Q: What does DFT (LDA) give for V4MgC2Sb (P-6m2) (remark: doubtful: it includes the strain energy of another functional's geometry)?
A: The formation energy from the elements is -0.28 eV atom⁻¹.

Q: What does DFT (r2SCAN) give for BaGa₂Pt₂Sn₄Sr (Amm2, orthorhombic)?
A: The formation energy from the elements is -0.72 eV atom⁻¹.

Task: estimate the PET-OMat-S (machine-learned potential) result for Bi₂Ga₃InP₂ (Pm, monoclinic).
Answer: formation energy from the elements -0.05 eV atom⁻¹

Q: What does hybrid DFT (HSE06) give for YScO3 (P63/mmc) (remark: doubtful: it includes the strain energy of another functional's geometry)?
A: The ΔE (vs. Pnma phase) is 5.47 meV atom⁻¹.

Task: estimate the DFT (r2SCAN) result for LuCuO2 (R-3m) (+1% biaxial strain in the (10-10) plane).
Answer: strain energy per atom 2.598 meV atom⁻¹ and ⟨σ∥⟩ (tension positive) 2.843 GPa

Task: estimate the SevenNet-l3i5 (machine-learned potential) result for PbSeSnTe₃Zn₂ (Pm, monoclinic).
Answer: incompressibility 34 GPa

Q: What does DFT (r2SCAN) give for V5MoSi2 (P-4m2) (remark: doubtful)?
A: The room-temperature resistivity is 185.7 micro-ohm cm.

Q: What does HSE12s give for CsRb3TlBr5 (P1)?
A: The incompressibility is 12 GPa.

Q: What does MS0 give for HfN₂Zn (R-3m, rhombohedral) (remark: doubtful)?
A: The electron effective mass m* is 0.50 m₀.

Q: What does DFT (r2SCAN) give for AgInO₈Se₂ (C2/m, monoclinic)?
A: The lowest optical-branch frequency at the BZ center (negative for an imaginary mode) is 40.42 1/cm, the average lattice thermal conductivity at 300 K is 1.115 W/(m K) and the average lattice thermal conductivity of the isotopically pure crystal at 300 K is 1.116 W/(m K).

Task: estimate the hybrid DFT (HSE06) result for Mg₂SSe₄TeZn₄ (P1, triclinic).
Answer: formation energy from the elements -1.01 eV atom⁻¹

Q: What does DFT (PBEsol) give for Mg3Zn3S2Te4 (P1)?
A: The electron effective mass m* is 0.15 m₀.